Simulation summary

An O atom (bonded to 1 In and 2 Ga; 2.65 Å from the defect) at interstitial H (charge +1; as a hydroxyl; nearest metals In at 2.5 Å, Ga at 2.5 Å, Ga at 2.7 Å, Ga at 3.1 Å and Ga at 3.1 Å) in amorphous In-Ga oxide (In:Ga = 1:1) was studied in r2SCAN (remark: not checked against measurements; a learned potential made the glass; includes a lasting rearrangement of the glass; without the cell's charged background, about 0.2 eV higher per unit of positive charge; with the core hole its sign may differ), where its initial-state O 1s binding-energy shift (relative to its element's mean in the defect-free film) equals 0.25 eV and its initial-state O 1s binding-energy shift (relative to the same atom without the defect) equals 0.01 eV.
the gas-phase oxidative addition Ru(cymene) + HBr → RuH(cymene)Br (cymene: p-cymene) was studied in ωB97X-D3(BJ) (ωB97X-V for some structures), where its reaction entropy at 298 K and 1 bar equals -161.0 J/(mol K) and its zero-point contribution to the reaction enthalpy equals 14.5 kJ/mol.
Within r2SCAN with half a core hole, an O atom (neighbours Ga at 1.82 Å (which has 4 O), Ga at 1.83 Å (4 O), Zn at 2.03 Å (4 O)) in amorphous Ga-Zn oxide (Ga:Zn = 2:1) (defect-free, quenched sample 3, 1 eV broadening, energy scale calibrated to ZnO's measured peak) (remark: such values missed their lab check; a learned potential made the glass) is found to have an onset of the O K-edge absorption (where the cross-section reaches 0.25 Mb) of 532.62 eV, a centroid of the O K-edge absorption (over 528 to 548 eV) of 539.23 eV, a peak energy of the O K-edge absorption (1st of 3 peaks) of 536.2 eV, a peak energy of the O K-edge absorption (2nd of 3 peaks) of 539.6 eV and a peak energy of the O K-edge absorption (3rd of 3 peaks) of 544.4 eV.
Within r2SCAN on r2SCAN+rVV10 geometries, a surface Hf atom (bonded to 6 O, and to 2 F of the adsorbate; 0.8 Å below the adsorbate-free surface's top heavy atom) beside the adsorbed product of the step WF5* → WF4* + F* (earlier: WF6 dissociates at its bond to F) on clean m-HfO₂(-111) (coverage 0.76 per nm²) (remark: the product may have lower forms) is found to have a Bader charge of Hf (ground state) of 2.72 e and a Bader charge of Hf (with the core hole, counting its charge) of 2.87 e.
the reaction Si2H6* → 2 SiH3* on Ni/Si-terminated NiSi(111) precovered with 6.9 Cl per nm² (1.16 nm² cell) was studied in harmonic transition-state theory on rev-vdW-DF2 (remark: this method missed its lab check on clean surfaces' barriers; the surface itself rearranges; the layer rearranges into a higher form than its reference, and a lower one may exist; only an estimate, as no saddle converged), where its log10 of the forward rate constant in s⁻¹ (200 °C) equals -1.4, its log10 of the forward rate constant in s⁻¹ (300 °C) equals 0.9, its log10 of the forward rate constant in s⁻¹ (400 °C) equals 2.5, its log10 of the backward rate constant in s⁻¹ (300 °C, per site at unit coverages) equals -2.9 and its log10 of the reaction probability per collision from the gas (300 °C, if the layer doesn't block it) equals -12.0.
Within r2SCAN+rVV10, the etch step (*GeI)(*Si)2SiI → (*Si)2SiI2 + *Ge (I moving from its neighbour; once the site has reacted with 1 I2) on clean Si₀.₅Ge₀.₅(100)-p(2×2) with buckled dimers (1.22 nm² cell) (remark: its k-points omit Γ, so the gap may be too wide; one random arrangement of the alloy) is found to have a highest occupied level of the slab (before the step, relative to vacuum) of -5.53 eV and a lowest unoccupied level of the slab (before the step, relative to vacuum) of -4.85 eV.
gaseous MnI(CO)3 (name: tricarbonyliodomanganese) was studied in binary-encounter-Bethe (BEB) theory on Hartree-Fock orbitals with an ωB97M-V threshold (remark: not checked against measurements; its ionization threshold is unsure; a ground state's spin is unsure), where its total electron-impact ionization cross section at 10 eV equals 0.228 Å² and its total electron-impact ionization cross section at 12 eV equals 1.48 Å².
Within ωB97M-V//r2SCAN+rVV10, the reaction O-H* + Fe(iPr-amd)2 → O-Fe(iPr-amd)* + HiPr-amd (first ligand exchange; iPr-amd = N,N'-diisopropylacetamidinato) on (0001)-oriented α-Al₂O₃ with a hydroxylated surface, 15.3 bridge-bonded OH per nm² (1.37 nm² cell) (remark: r2SCAN+rVV10 missed its lab check on barriers; crowded by its periodic images) is found to have an activation barrier (from the adsorbed state) of 0.44 eV, a transition-state energy (relative to the separated reactants) of -1.18 eV and a reverse barrier (from the adsorbed products) of 0.50 eV.
the second transition state in the aqueous cleavage of the Si-O bond of Si(OH)3-OSi(CH3)3 (a cluster model of a silylated oxide or low-k film) by HF2⁻ (3 further explicit waters, etchant at 1 mol/L, associative path; at this point: Si-O breaks) was studied in ωB97M-V/SMD//B3LYP-D4, where its Si-O Wiberg bond order (bond to the leaving group) equals 0.22, its intrinsic atomic orbital charge on the central Si equals 1.94 e and its intrinsic atomic orbital charge on the leaving O equals -0.85 e.
cation–anion co-doped tetragonal Hf₀.₅Zr₀.₅O₂ (P42/nmc) with Y on 6.25% of cation sites and H on 3.12% of anion sites (stress-free, one quasi-random Hf15Zr15Y2O62H2 cell) was studied in PBEsol (remark: the same calculation in r2SCAN+rVV10 missed its lab check), where its energy relative to the polar Pca21 phase equals 36.6 meV per formula unit.
Within RPBE-D3//r2SCAN+rVV10, SiH2(NHtBu)2 adsorbed on chlorinated rutile TiO2(110), with 2.6 terminal Cl and 2.6 bridging Cl per nm² (coverage 0.44 per nm², reacted: its Si on 1 O, rearranged, and in the adsorbate 1 Si-H bond opened and 1 N-H bond formed) (remark: not checked against measurements; depends on the slab's thickness; other products may be lower) is found to have a reactive adsorption energy from the gas (negative if exothermic) of -3.06 eV.
Within r2SCAN+rVV10, acetylacetone (enol) adsorbed on Pt(111), with a quarter layer of O in fcc hollows (2×2) (coverage 0.94 per nm², intact) (remark: not checked against measurements; a bond of the surface opens) is found to have an adsorption energy (negative if bound) of -1.57 eV.
Within r2SCAN+rVV10, the ligand transfer F* + HBr → Br* + HF, which hands Br to a top In atom (originally bonded to 6 F) on (01-12)-oriented InF₃ surface (1.17 nm² cell) (remark: not checked against measurements) is found to have an energy of the most strongly bound state found (relative to the separated reactants) of -1.67 eV and a reaction energy (from the most strongly bound state found to the separated products) of 1.18 eV.
Al(N,N'-dimethylacetamidinate)(C₂H₅)₂ on Al-terminated Ni₂Al₃(10-11) (Me-amd: N,N'-dimethylacetamidinate) was studied in detailed balance with unit sticking on rev-vdW-DF2 (remark: this method missed its lab check on binding energies), where its log10 of the desorption rate constant in s⁻¹ (200 °C) equals -1.7, its log10 of the desorption rate constant in s⁻¹ (300 °C) equals 2.4 and its log10 of the desorption rate constant in s⁻¹ (400 °C) equals 5.4.
Within CCSD(T)//ωB97X-D3(BJ), the protonolysis reaction GeH₄(g) + HN(CH₃)₂(g) → GeH₃N(CH₃)₂(g) + H₂(g) is found to have a reaction enthalpy at 298 K of 6.5 kJ/mol.
Within optB86b-vdW, 1L SnS₂ sliding on 1L ZrS₂ in parallel orientation from AbC-AbC to AbC-BcA stacking (sites lettered from the bottom, anions in capitals, strained to a common lattice) (remark: not checked against measurements) is found to have a peak interlayer shear stress (out of AbC AbC stacking) of 428 MPa.
Within PBEsol, Ni₃Al [Pm-3m] (L12 structure, in shear on (111) along [11-2], other stresses relaxed) (remark: past the first instability in PBEsol) is found to have a strain energy (at 14% shear strain) of 28.5 meV/atom, a strain energy (at 17.5% shear strain) of 38.9 meV/atom, a strain energy (at 21% shear strain) of 49.3 meV/atom and a strain energy (at 24.5% shear strain) of 59.2 meV/atom.
Rh(CH₂CHCH₂)(CO)₂ on Rh(100) was studied in RPBE//rev-vdW-DF2 (remark: the same calculation in rev-vdW-DF2 missed its lab check), where its adsorption energy (negative if bound) equals -1.72 eV and its formation energy (against Rh(s), CH4(g), H2O(g) and H2(g)) equals 6.00 eV.
Within LAK on r2SCAN geometries, a Ga atom (bonded to 4 O; 3.42 Å from the defect) at an O vacancy with one H 2.1 Å away (charge -1; as H on metal; the missing O was bonded to 1 Ga and 3 Zn; the metals nearest to the vacant site are Ga at 1.7 Å, Zn at 1.8 Å, Zn at 2.0 Å, Zn at 2.6 Å and Zn at 2.7 Å) in amorphous InGaZnO₄ cooled from the melt at 270 K/ps (remark: such values missed their lab check; a learned potential made the glass; it may ionize in a larger cell; metals trap two of the electrons, and in HSE06 such forms are almost never as stable as charge +1; includes a lasting rearrangement of the glass) is found to have a quadrupole coupling C_Q of ⁷¹Ga of 20.5 MHz.
Within transition-state theory with Eckart tunneling on ωB97M-V//ωB97X-D3(BJ), the gas-phase reaction between Ga(C₂H₅)₃ and atomic Br yielding Ga(C₂H₄)(C₂H₅)₂ and HBr by abstraction (remark: the pair may be trapped as a complex) is found to have a log10 of the rate constant in cm³ molecule⁻¹ s⁻¹ (100 °C, high-pressure limit) of -13.9, a log10 of the rate constant in cm³ molecule⁻¹ s⁻¹ (200 °C, high-pressure limit) of -13.5, a log10 of the rate constant in cm³ molecule⁻¹ s⁻¹ (300 °C, high-pressure limit) of -13.2 and a log10 of the rate constant in cm³ molecule⁻¹ s⁻¹ (400 °C, high-pressure limit) of -12.9.
Within r2SCAN, a self-supporting film (orientation (110), thickness 1.19 nm) of ScAl [Pm-3m] (5 atomic layers) (remark: this method missed its lab check on elements' work functions) is found to have a work function of 3.78 eV.
An ordered monolayer of the sulfonic acid C18H38O3S (R-SO3H → RSO3* + ½ H2, R = octadecyl) on adsorbate-free TiN(100) (3.2 molecules per nm², 2 per cell) was studied in rev-vdW-DF2 (remark: not checked against measurements), where its reaction energy per molecule (from the uncoated surface and the gas, negative if favourable) equals -4.06 eV, its reaction energy per area (from the uncoated surface and the gas, negative if favourable) equals -13.0 eV/nm² and its work function of the uncoated surface equals 3.19 eV.
Within B2GP-PLYP-D3(BJ)//ωB97X-D3(BJ), gaseous Ti(OMe)4(NHMe2) (name: (dimethylamine)tetramethoxotitanium) (remark: not checked against measurements) is found to have a vertical ionization energy of 9.27 eV, an adiabatic electron affinity of 0.16 eV and an anion vertical detachment energy of 0.78 eV.
the reaction Cu(hfac)2(g) + 2 Al(CH3)3(g) → Cu(s) + 2 Al(hfac)(CH3)2(g) + 2 CH3(g) (hfac: hexafluoroacetylacetonate) was studied in ωB97M-V with measured sublimation enthalpies (remark: this method missed its lab check), where its reaction enthalpy at 298 K equals -1.33 eV.